Calculated properties

crystal	case	method	remark	d(H–H) in the adsorbate [Å]
H2 on N(CH3)2-covered, Al-terminated RuAl(100) (N(CH3)2 coverage 3.7 nm⁻²)	lateral cell area: 1.07 nm²	rev-vdW-DF2	the layer rearranges into a lower form than its reference	0.75
H2 on Cp-precovered Ir(211) (2.2 Cp/nm²)	lateral cell area: 1.82 nm²	rev-vdW-DF2	it may split as it lands	0.76